Calculated properties

r²SCAN predicts that Ti<sub>2</sub>HfBa<sub>3</sub>O<sub>9</sub> (space group P-3m1, no. 164) has a first-neighbor distance r(Ti–O) of 1.98 Å, a first-neighbor distance r(Hf–O) of 2.09 Å and a first-neighbor distance r(Ba–O) of 2.84 Å.